DFT results

Q: What does r²SCAN give for Ca6PdO8 (space group Fm-3m, #225) (remark: without LO-TO splitting)?
A: The top zone-centre optical mode is 497 1/cm.

Task: estimate the r²SCAN result for NbP (space group I4_1md, #109).
Answer: S11 + S12 at 0 K 2.64 1/TPa, compliance coefficient S13 (0 K) -1.18 1/TPa and compliance coefficient S33 (0 K) 4.68 1/TPa

Task: estimate the r²SCAN result for LaAlO3 (space group Imma) (at 600 K).
Answer: phonon thermal conductivity (κph) 5.6 W/(m·K), lattice thermal conductivity κl in the absence of isotopic disorder 5.6 W/(m·K), lattice thermal conductivity κL for 100 nm grains 5.2 W/(m·K), lattice thermal diffusivity (D_lat) 1.6 mm²/s, isochoric heat capacity Cv 3.50 MJ/(m³ K) and heat-capacity-weighted relative anharmonic linewidth (% of phonon frequency) 4.7

Task: estimate the r2SCAN+SOC result for free carriers (electrons) in CaMgSi2O6 (space group C2/c, #15).
Answer: maximum S²σ/τ at room temperature 2.9 ×10¹⁰ W/(m K² s), maximum S²σ/τ at 600 K 8.0 ×10¹⁰ W/(m K² s) and maximum S²σ/τ at 900 K 15 ×10¹⁰ W/(m K² s)

Q: What does r2SCAN+U give for La2AlCrO6 (space group C2/m, #12) (remark: without LO-TO splitting)?
A: The top zone-centre optical mode is 757 1/cm.

Q: What does r²SCAN give for CsAc3F10 (space group Fm-3m)?
A: The cell volume per atom is 18.8 Å3/atom.

Task: estimate the r2SCAN+rVV10 result for Tb7CoI12 (space group R-3, #148) (at a temperature of 600 K).
Answer: frequency at 50% cumulative lattice thermal conductivity for 100 nm grains 21 1/cm and frequency at 90% cumulative lattice thermal conductivity for 100 nm grains 71 1/cm

Q: What does r2SCAN+rVV10 give for Ga4GeSb2Te (space group I-42m)?
A: The rms displacement of Te along c at 298 K is 0.097 Å and the square root of the mean-square displacement (MSD) of Te along an axis normal to c at 298 K is 0.097 Å.

Task: estimate the HSE06+SOC result for free carriers (electrons) in γ-P3N5.
Answer: 300 K Seebeck coefficient when doped to 1e+18 carriers per cubic centimeter -597 uV/K, 300 K Seebeck coefficient when doped to 1e+19 carriers per cubic centimeter -399 uV/K, 300 K Seebeck coefficient when doped to 1e+20 carriers per cubic centimeter -206 uV/K and 300 K Seebeck coefficient when doped to 1e+21 carriers per cubic centimeter -51 uV/K

Q: What does r2SCAN+rVV10 give for Bi2Ge2Te5 (space group R3m, #160) (at a temperature of 300 K)?
A: The frequency at 50% cumulative lattice thermal conductivity for 100 nm grains is 42 1/cm and the frequency at 90% cumulative lattice thermal conductivity for 100 nm grains is 91 1/cm.

Task: estimate the r2SCAN and r2SCAN+rVV10 result for Cd7ZnTe8 (space group F-43m).
Answer: max. polar LO freq. 174 1/cm

Q: What does r2SCAN+rVV10 and r2SCAN give for Ba2LuInSe5 (space group Cmc2_1, #36) (remark: signs depend on the cell's orientation)?
A: The e15 is 0.04 C/m², the e24 is 0.11 C/m², the e31 is 0.02 C/m², the e32 is 0.27 C/m² and the e33 is 0.10 C/m².